Calculated properties

We ran DFT (r2SCAN) on Co2RhPt [P2/m] and found that its atomic volume is 12.9 A^3/atom.

When GeS2 [P21/m] is calculated with r2SCAN+rVV10, the ρ_calc is 3.42 g/cm3, the energy relative to competing phases is 54 meV per atom and the E_coh is 3.75 eV/atom. Experiment gives GeS2 (phase not stated) a cohesive energy of 3.63 eV per atom (heats of formation). Experiment gives GeS2 (β (low-temperature form)) a density of 2.99 g/cm³.

When the (001) surface of NaMgSF [Pnma] is calculated with DFT (r2SCAN), the ionization energy is 6.03 eV.

We ran DFT (r2SCAN) on BaGd6Sc7O13F [R3] and found that its ΔEf is -3.03 eV/atom.

When a (0001)-oriented surface of Nb3Ge2N2 [P-6m2] (slab: large) is calculated with learned potential, on a structure that it relaxed and DFT didn't, the E_ads of CO (MLIP energy and geometry, no DFT relaxation) is -0.10 eV.

We ran DFT (r2SCAN) on Cs2Rb [P42/mnm] and found that its modulus of elasticity in shear is 1 GPa and its Young's modulus is 2 GPa.

We ran DFT (r2SCAN) on HoSe2 [P4/nmm] and found that its ΔEf is -1.78 eV/atom.

We ran DFT (r2SCAN) on the (10-1) surface of Na2DyTcO6 [P21/c] and found that its E_surf is 0.89 J/m2.

When Ti11Si6Te2 [Cmce] is calculated with DFT (r2SCAN), the K0 is 131 GPa.

We ran r2SCAN+rVV10 on a (001)-oriented surface of MgScInS4 [P4122] and found that its E_surf is 0.73 J/m2.

We ran DFT (r2SCAN) on antiperovskite Ca3SnO [Pm-3m] and found that its ΔEf is -1.81 eV/atom.

When the (111) surface of TiNbCuZnGa4 [P4/mmm] is calculated with DFT (r2SCAN), the E_surf is 1.68 J/m2.